{"compound": "MnCo4In5", "space_group": "P4/mmm", "method": "GGA-PBEsol", "computed band gap [eV]": 0.00}
{"compound": "ordered Ge2.5Si1.5C3", "space_group": "Cm", "system": "+1% isotropic strain within the (001) plane", "method": "PET-OMat-S (machine-learned potential)", "energy relative to the unstrained structure [meV atom⁻¹]": 2.328, "average in-plane stress (tensile positive) [GPa]": 2.826}
{"compound": "Rb2SeBr6", "space_group": "Fm-3m", "system": "in the unit cell of Rb2SeCl6", "method": "GGA-PBEsol", "electron band mass [m_0]": 0.24}
{"compound": "Nb16CuPt", "space_group": "Cmmm", "method": "r²SCAN", "average volume per atom [Å³/atom]": 17.5}
{"compound": "Sc3AlO", "space_group": "Pm-3m", "system": "-3% isotropic strain within the (111) plane", "method": "r²SCAN", "mean density of states in a window of roughly ±0.2 eV centred on E_F [states/eV per atom]": 0.619, "energy relative to the unstrained structure [meV atom⁻¹]": 23.63, "average in-plane stress (tensile positive) [GPa]": -7.716}
{"compound": "Ta5VPt2", "space_group": "P-4m2", "method": "MS-B86bl", "remark": "doubtful: it includes the strain energy of another functional's geometry", "formation energy [eV per atom]": -0.46}
{"compound": "BaSrLaNbO6", "space_group": "Cm", "method": "r²SCAN", "computed smallest valence-to-conduction band gap at the same k-point [eV]": 3.842}
{"compound": "Ir2InB", "space_group": "Cmcm", "system": "+1% [010] uniaxial strain", "method": "mBEEF", "remark": "doubtful: the average over energy may be far from the value at the Fermi level itself, and can even change the other way", "mean density of states in a window of roughly ±0.2 eV centred on E_F [states/eV per atom]": 0.306}
{"compound": "TaMnPd6", "space_group": "P4/mmm", "method": "PET-OMat-S (machine-learned potential)", "formation energy [eV per atom]": -0.42}
{"compound": "CsInTlBi", "space_group": "R3m", "system": "in the unit cell of CsLiTlBi", "method": "MGGAC", "hole conductivity effective mass (directional harmonic mean) [m_0]": 0.260}
{"compound": "carbon (C)", "space_group": "C2/m", "system": "-1% [100] uniaxial strain", "method": "r²SCAN", "computed band gap [eV]": 3.69, "measured": "unstrained C (phase not stated): band gap 5.5 eV (293 K, insulating carbon)"}
{"compound": "Sc5Co4In", "space_group": "P4/mmm", "method": "HSE03", "computed band gap [eV]": 0.00}
{"compound": "trigonal Se", "space_group": "P3121", "system": "+4.5% uniaxial strain along [11-20]", "method": "MS2", "electron band mass [m_0]": 0.26}
{"compound": "Fe5PdNi6", "space_group": "Cmmm", "method": "MACE-MPA-0 (machine-learned potential)", "lowest optical-branch frequency at the BZ center (negative for an imaginary mode) [cm⁻¹]": 127.8}
{"compound": "Fe5PtPdNi", "space_group": "Amm2", "system": "+1% isotropic strain within the (001) plane", "method": "MACE-MPA-0 (machine-learned potential)", "average volume per atom [Å³/atom]": 13.0}
{"compound": "Ni5Al2In", "space_group": "Cmmm", "method": "MGGAC", "computed band gap [eV]": 0.00}
{"compound": "CsSn4Bi3", "space_group": "P4/mmm", "method": "r²SCAN", "formation energy [eV per atom]": -0.03}
{"compound": "In3Al2P2N2As", "space_group": "Pm", "system": "+3% uniaxial deformation along [001], cell otherwise fixed", "method": "r²SCAN", "energy relative to the unstrained structure [meV atom⁻¹]": 9.222, "σ_uniaxial (tensile > 0) [GPa]": 5.072}
{"compound": "LiCu2TaSeS3", "space_group": "Imm2", "method": "r²SCAN", "electron band mass [m_0]": 1.06}
{"compound": "Sr4Zn", "space_group": "I4/mmm", "system": "+2.4% isotropic strain within the (100) plane", "method": "GGA-PBEsol", "mean density of states in a window of roughly ±0.2 eV centred on E_F [states/eV per atom]": 0.999, "energy relative to the unstrained structure [meV atom⁻¹]": 6.535, "average in-plane stress (tensile positive) [GPa]": 0.979}
{"compound": "ZnOsPd6", "space_group": "P4/mmm", "method": "MACE-MPA-0 (machine-learned potential)", "remark": "without LO-TO splitting", "highest-frequency Γ mode without LO–TO splitting [cm⁻¹]": 208}
{"compound": "NbCu7", "space_group": "Fm-3m", "method": "MACE-MPA-0 (machine-learned potential)", "G_VRH [GPa]": 43.73, "Young's modulus E in the Hill approximation [GPa]": 118.5, "second-order elastic constant C11 [GPa]": 163.7, "second-order elastic constant C12 [GPa]": 122.7, "second-order elastic constant C44 [GPa]": 72.18, "ν_VRH": 0.355}
{"compound": "Ga2Al2NP3", "space_group": "Cm", "method": "HSE06", "min. Al–1NN distance [angstrom]": 1.939, "maximum first-shell Al–neighbour separation r_max [angstrom]": 2.076}
{"compound": "bismuth oxyselenide (Bi2O2Se)", "space_group": "Immm", "system": "in the unit cell of Bi2O2S", "method": "HSE06", "energy at which optical absorption first reaches 10 per micrometre [eV]": 2.399, "reflectivity at 589 nm [%]": 36.40, "index of refraction at 589 nm": 4.042, "optical extinction coefficient at a wavelength of 589 nm": 0.033, "index of refraction at 193 nm": 1.671, "optical extinction coefficient at a wavelength of 193 nm": 2.589}